Calculated properties

Task: estimate the r²SCAN result for CoIr3 [P4/mmm].
Answer: formation energy from the elements 0.0 eV per atom

Task: estimate the r²SCAN result for the (01-12) surface of Co7ZrY [#166].
Answer: E_surf 2.1 J/m²

Q: What does r²SCAN give for the (100) surface of FePdSb6 [Pn-3] (no spin)?
A: The E_vac − EF is 4.6 eV.

Q: What does r²SCAN give for Sc6MnRu5 [Immm]?
A: The V/N is 17 A^3/atom.

Q: What does r²SCAN give for Al3LaCaO7 [#4]?
A: The energy of the self-trapped hole level above the valence band maximum is 2.59 eV and the STH binding energy is 1.099 eV.

Q: What does HSE06, as a correction to r2SCAN+rVV10 give for the (11-20) surface of HgMgTe2 [#160] (remark: about 0.3 eV more on a face of like energy)?
A: The ionisation energy calculated with HSE06 is 5.61 eV and the electron affinity χ of the lowest-energy surface calculated with HSE06 is 4.58 eV.

Task: estimate the HSE result for KSbO2 [#15].
Answer: computed minimum direct band gap 2.81 eV

Task: estimate the r2SCAN+rVV10 result for SnCdAg2Te3S [#1].
Answer: density ρ 5.82 g/cm3, ΔE vs. competing phases 48 meV/atom and E_coh 2.98 eV per atom

Q: What does r2SCAN+U give for Mn6Li5O12 [#1]?
A: The V/N is 10 A^3/atom.

Q: What does r²SCAN give for NbLuSr2O6 [#14]?
A: The formation energy from the elements is -3.4 eV per atom.

Q: What does r²SCAN give for ScFeSi [Pnma]?
A: The largest local moment is 2.43 μB, the saturation magnetisation μ_0M_s is 0.00 T, the magnitude of the spin polarisation P at the Fermi energy is 0.00 % and the ferromagnetic stabilization energy relative to the lowest competing magnetic order is -38 meV per magnetic atom.

Task: estimate the an estimate of Ce³⁺'s light (r2SCAN+U ΔSCF and a learned potential's force constants) result for collinsite (Ca2Mg(PO4)2·2H2O).
Answer: estimated ΔE_Stokes(Ce³⁺) 0.27 eV and estimated PL linewidth of each Ce(III) doublet component at room temperature 212 meV

Task: estimate the r²SCAN result for W5Ta6Ti [#10].
Answer: V/N 17 A^3/atom

Task: estimate the r²SCAN result for interstitial S in CrB-type ScSi [#63].
Answer: S–host binding energy for a single guest atom -0.35 eV, lattice volume expansion due to a single sulfur interstitial 18.6 Å^3 and Δμ_tot of the cell upon incorporation of a single S atom 0.00 μB

Q: What does r2SCAN+rVV10 give for the (10-11) surface of HfNi2Sb [#194] (no spin)?
A: The E_surf is 2.0 J/m².

Q: What does r²SCAN give for Pb3B2O6 [#12]?
A: The V/N is 15 A^3/atom.

Task: estimate the HSE result for SnZrTe4 [#36].
Answer: computed minimum direct band gap 0.59 eV

Task: estimate the r²SCAN result for SnZrTe [#129].
Answer: modulus of rigidity 57 GPa and Young's modulus E 141 GPa

Q: What does RPBE give for the (100) surface of BeRu4Si3 [#139]?
A: The DFT-RPBE CO adsorption energy is -1.71 eV.

Q: What does HSE give for In10Sn2O19 [Cmc21]?
A: The computed minimum direct band gap is 2.49 eV, the bandgap calculated with spin–orbit coupling (SOC) is 2.49 eV, the density ρ is 5.80 g/cm3 and the ΔE vs. competing phases is 142 meV/atom.

When IrPS (pyrite type) is measured, the density is 9.4 g/cm³ (298 K, X-ray density).
Task: estimate the r²SCAN result for IrPS [#198].
Answer: density ρ 9.31 g/cm3, ΔE vs. competing phases 14 meV/atom and E_coh 5.36 eV per atom

Q: What does r2SCAN+rVV10 with the RPA's correction give for the neutral Na vacancy in InNaCl4 [#12]?
A: The sodium vacancy energy E_vac with the random-phase approximation (RPA) correction is 5.80 eV.

Task: estimate the r2SCAN, without spin-orbit coupling, over all directions result for α-Ga4GeO8.
Answer: CBM effective mass 0.29 m_e

Q: What does r2SCAN+rVV10 give for the (10-1) surface of KSbP2Se6 [P21]?
A: The ionization potential is 5.8 eV.